First-principles data

We ran r2SCAN+D4 on tetragonal MgHgZn2Se4 [I-42m] and found that its direction-averaged hole mass mh (harmonic mean) is 0.312 m_0.
When cubic NiCu3 [Pm-3m] is calculated with HSE06 (remark: without LO-TO splitting), the highest optical phonon frequency at Γ is 250 cm⁻¹.
When trigonal GeSi2C2Sn [P3m1] ([1-100], [11-20] shear strain component = +3.6%) is calculated with r2SCAN, the density of states within about 0.2 eV of the Fermi energy is 0.122 states/eV per atom, the ρ0λ averaged over transport directions is 43.46 10⁻¹⁶ Ω m², the E(ε) − E(0) is 5.034 meV per atom and the σ_shear is 2.684 GPa.
We ran GFN1-xTB (tight binding) on monoclinic ZrMoS4 [Pm] (biaxially strained by +1.5% in the (001) plane) (remark: doubtful: it relaxed to a cell whose proportions differ from the given one's by over 8%) and found that its average volume per atom is 20 Å^3/atom.
When cubic Ti3Sn [Pm-3m] is calculated with OFR2, the average volume per atom is 18 Å^3/atom.
When tetragonal Gd3InO [P-4m2] is calculated with r2SCAN, the average volume per atom is 23 Å^3/atom.
When unstrained AlPO4 (phase not stated) is measured, the optical gap is 8.1 eV. When cristobalite-type aluminum orthophosphate [I-4] (biaxially strained by -1% in the (001) plane) is calculated with B1WC, the theoretical energy band gap is 7.6 eV.
We ran r2SCAN on cubic Pd2AlSn3 [Pn-3m] and found that its crystallographic density Dx is 7.763 g/cm³, its mean nearest-neighbour (NN) spacing is 2.746 Å, its a is 6.341 Å, its mean Al–neighbor distance (4 nearest neighbors) is 2.746 Å and its mean Sn–neighbor distance (4 nearest neighbors) is 2.746 Å.
When hexagonal NiLuZn [P-62m] is calculated with SevenNet-l3i5 (machine-learned potential), the lowest zone-centre optic mode frequency (negative when imaginary) is 40.83 cm⁻¹.
We ran PBEsol on calcium ferrite-type strontium indate (under biaxial strain of +1.6% in the (001) plane, other dimensions fixed) and found that its lowest zone-centre optic mode frequency (negative when imaginary) is 62.88 cm⁻¹, its average electronic part of the relative permittivity is 4.772 and its isotropically averaged refractive index n(λ → ∞) is 2.184.
We ran PBEsol+DMFT on ilmenite-type ZnTiO3 [R-3] (+2.4% biaxial strain in the (0001) plane) and found that its highest long-lived on-site d-electron moment in the paramagnetic (PM) phase is 0.018 μB and its largest equal-time local magnetic moment of any d shell is 1.165 μB.
We ran HSE06 on rhombohedral NaTlSe2 [R3m] and found that its theoretical energy band gap is 0.7 eV.
In experiments on La2O3 (P-3m1), the electronic permittivity is 4 (from refractive index squared) and the refractive index is 2. We ran PBEsol on orthorhombic lanthanum(III) oxide (La2O3) [Pbcn] and found that its lowest zone-centre optic mode frequency (negative when imaginary) is 63.79 cm⁻¹, its average electronic part of the relative permittivity is 4.703 and its isotropically averaged refractive index n(λ → ∞) is 2.169.
We ran HSE06 on rhombohedral Sc2SbS [R-3m] and found that its theoretical energy band gap is 0.0 eV.
We ran PET-OMAD-S (machine-learned potential) on ScRuZn2 [I4/mmm] and found that its bulk modulus B is 132 GPa.
We ran PBEsol on ZrInSi2 [P4/mmm] and found that its lowest zone-centre optic mode frequency (negative when imaginary) is 79.43 cm⁻¹.
We ran r2SCAN+rVV10 on cubic SnPb3Te4 [Pm-3m] (remark: doubtful: it includes the strain energy of another functional's geometry) and found that its enthalpy of formation is -0.4 eV atom⁻¹.
We ran HSE06 on orthorhombic La2Ag3AuSi4 [C222] and found that its density of states within about 0.2 eV of the Fermi energy is 0.200 states/eV per atom.
We ran HISS on cubic BaSrZnAg [F-43m] and found that its lowest zone-centre optic mode frequency (negative when imaginary) is 50.05 cm⁻¹.
We ran PBEsol on trigonal ordered Si0.5Ge0.5 [P3m1] (under biaxial strain of +4.5% in the (0001) plane, other dimensions fixed) and found that its E(ε) − E(0) is 50.47 meV per atom and its mean in-plane stress (negative in compression) is 7.474 GPa.
When Ra2LaSbO6 [R-3] is calculated with PBEsol, the bulk modulus B is 126 GPa.
We ran r2SCAN on tetragonal Ba2LiCu [P4/mmm] and found that its density of states within about 0.2 eV of the Fermi energy is 0.923 states/eV per atom, its direction-averaged Drude plasma frequency is 3.430 eV, its free-carrier plasma energy in the ab plane is 3.561 eV, its c-axis Drude plasma frequency is 3.153 eV, its ρ0λ averaged over transport directions is 18.15 10⁻¹⁶ Ω m² and its product of resistivity and electron mean free path in the ab plane is 16.38 10⁻¹⁶ Ω m².
When triclinic ordered In0.5Ga0.5Se [P-1] is calculated with HSE06, the average volume per atom is 29 Å^3/atom.
When orthorhombic TaVMn [Imma] is calculated with HSE12 (remark: doubtful: it relaxed to a cell whose proportions differ from the given one's by over 8%), the density of states within about 0.2 eV of the Fermi energy is 0.313 states/eV per atom.
We ran GAM on Sc2Se3 [C2/m] and found that its average volume per atom is 26 Å^3/atom.
We ran LDA on orthorhombic TiCuB [Cmcm] and found that its average volume per atom is 10 Å^3/atom.
When orthorhombic cobalt monosilicide (CoSi) [Pnma] (ε_[010] = +1%, uniaxial) is calculated with OFR2, the average volume per atom is 11 Å^3/atom.
When tetragonal Ti2TaVGe2 [P-4m2] (in the Ti2ZrVGe2 lattice) is calculated with PBEsol, the lowest zone-centre optic mode frequency (negative when imaginary) is 108.4 cm⁻¹.
When monoclinic Mg2AgInS4 [Cm] is calculated with PET-OMAD-S (machine-learned potential), the average volume per atom is 23 Å^3/atom.
We ran OFR2 on rhombohedral BaSc2HfO6 [R3] and found that its enthalpy of formation is -3.5 eV atom⁻¹.
We ran r2SCAN-L on orthorhombic RuGa2 [Fddd] (biaxially strained by -2% in the (100) plane) and found that its average volume per atom is 14 Å^3/atom.
We ran AM05 on orthorhombic BaAl2Se4 [Cccm] (remark: doubtful: it includes the strain energy of another functional's geometry) and found that its enthalpy of formation is -1.3 eV atom⁻¹.